First-principles data

At the r2SCAN+rVV10 level, Pt (001) deposited on ZrO$_2$ ($\bar{1}$11) (baddeleyite type) (remark: this method failed a lab check: a work of adhesion's change between two substrates) shows an interfacial cleavage energy of 1.39 J/m^2, a metal–substrate work of adhesion W$_a$ (not exceeding 2σ_metal) of 1.39 J/m^2 and an equilibrium wetting angle θ$_{eq}$ of 116 deg.

According to r2SCAN+rVV10, InSe (0001) [P6$_3$/mmc] with a MgPd (110) overlayer (remark: this method failed a lab check: work of separation) has a work of separation (WoS) of 0.65 J/m^2.

According to r2SCAN+rVV10, P-3m1 Ni2In3(01-11) on P6/mmm YSi2(10-10) has a work of separation (WoS) of 1.90 J/m^2, a shortest interatomic distance across the interface of 2.20 Å and a junction contact potential of -0.31 eV.

At the r2SCAN+rVV10 level, Dy (10$\bar{1}$0) with a LaS (100) overlayer shows a work of separation (WoS) of 1.37 J/m^2, a shortest interatomic distance across the interface of 2.77 Å and a junction contact potential of -1.44 eV.

According to r2SCAN+rVV10, Ag(001) on MgWO4(−111) (wolframite structure) (remark: this method failed a lab check: a work of adhesion's change between two substrates) has an interfacial cleavage energy of 0.53 J/m^2, a metal–substrate work of adhesion W$_a$ (not exceeding 2σ_metal) of 0.53 J/m^2 and an equilibrium wetting angle θ$_{eq}$ of 126 deg.

At the r2SCAN+rVV10 level, I4/mmm ZrAl3(001) on Fd-3m YPt2(100) shows a work of separation (WoS) of 4.04 J/m^2, a shortest interatomic distance across the interface of 2.51 Å and a junction contact potential of -0.29 eV.

At the r2SCAN+rVV10 level, Cu (111) deposited on BaO-ended cubic perovskite-structured BaTiO$_3$ (001) (remark: this method failed a lab check: a work of adhesion's change between two substrates) shows an interfacial cleavage energy of 0.61 J/m^2, a metal–substrate work of adhesion W$_a$ (not exceeding 2σ_metal) of 0.61 J/m^2 and an equilibrium wetting angle θ$_{eq}$ of 132 deg.

At the r2SCAN+rVV10 level, Po (100) with a HfB$_{12}$ (100) overlayer shows a work of separation (WoS) of 1.19 J/m^2, a shortest interatomic distance across the interface of 2.39 Å and a junction contact potential of -0.67 eV.

According to r2SCAN+rVV10, CuSbS$_2$ (001) with a NdTe (100) overlayer (remark: this method failed a lab check: work of separation) has a work of separation (WoS) of 1.50 J/m^2.

At the r2SCAN+rVV10 level, Fm-3m SnTe(100) on P21212 As2SO6(001) shows a work of separation (WoS) of 0.26 J/m^2, a shortest interatomic distance across the interface of 2.97 Å and an interface dipole potential step ΔV of 0.13 eV.

According to r2SCAN+rVV10, AlP (110) with a CuGaS$_2$ (110) overlayer has an interfacial separation energy per unit area of 1.83 J/m^2, a shortest interatomic distance across the interface of 2.25 Å and an interfacial dipole shift of 0.03 eV.

At the r2SCAN+rVV10 level, hexagonal GaN (11$\bar{2}$0) with an Ir (100) overlayer (remark: this method failed a lab check: work of separation) shows a work of separation (WoS) of 3.19 J/m^2.